DFT results

At the r2SCAN level, AlIn2HTe4 [Cm] shows a mass density of 4.58 g/cm3, an energy relative to competing phases of 64 meV atom⁻¹ and a cohesive energy per atom of 2.85 eV per atom. At the r2SCAN+U level, NiLiO2 [I41/amd] shows a mass density of 4.86 g/cm3 and an energy relative to competing phases of 8 meV atom⁻¹. Experiment gives NiLiO2 (R-3m) a density of 4.8 g/cm³. According to r2SCAN, K4ZnTlP3 [P-6] has a mass density of 3.09 g/cm3, an energy relative to competing phases of 148 meV atom⁻¹ and a cohesive energy per atom of 2.25 eV per atom. At the r2SCAN level, MoNiKF6 [F-43m] shows a mass density of 3.86 g/cm3, an energy relative to competing phases of 36 meV atom⁻¹ and a cohesive energy per atom of 4.41 eV per atom. According to r2SCAN, Mn2Zr3Si3 [Cmcm] has a mass density of 5.83 g/cm3, an energy relative to competing phases of 44 meV atom⁻¹, a cohesive energy per atom of 5.47 eV per atom and a Fermi-level density of states of 0.35 per eV per atom. According to r2SCAN+rVV10, La2Os2I [P-3m1] has a mass density of 8.64 g/cm3, an energy relative to competing phases of 112 meV atom⁻¹, a cohesive energy per atom of 5.97 eV per atom and a Fermi-level density of states of 0.62 per eV per atom. At the vdW-DF3-opt2 level, ErCl3 [C2/m] shows a mass density of 3.95 g/cm3 and an energy relative to competing phases of -463 meV atom⁻¹. Measurements on it find a density of 3.77 g/cm³. At the r2SCAN+rVV10 level, BiBaKCl6 [P-31c] shows a mass density of 3.33 g/cm3, an energy relative to competing phases of 113 meV atom⁻¹ and a cohesive energy per atom of 3.50 eV per atom. According to r2SCAN+rVV10, ZnTe [P42/mnm] has a mass density of 5.42 g/cm3 and a cohesive energy per atom of 2.56 eV per atom. As measured, ZnTe (F-43m) has a density of 5.636 g/cm³ (300 K) and a cohesive energy of 2.28 eV per atom (heats of formation). At the r2SCAN level, SrP2O6 [Cc] shows a mass density of 3.22 g/cm3, an energy relative to competing phases of 72 meV atom⁻¹ and a cohesive energy per atom of 5.51 eV per atom. As measured, SrP2O6 (amorphous) has a density of 3.15 g/cm³ (melt-quenched glass). At the r2SCAN level, zircon-type VLuO4 [I41/amd] shows a mass density of 6.29 g/cm3, an energy relative to competing phases of -196 meV atom⁻¹ and a cohesive energy per atom of 6.64 eV per atom. In experiments on it, the density is 6.23 g/cm³ (zircon type). According to r2SCAN, La2Nb2As2O3 [I4/mmm] has a mass density of 6.68 g/cm3, a cohesive energy per atom of 6.21 eV per atom and a Fermi-level density of states of 0.347 per eV per atom.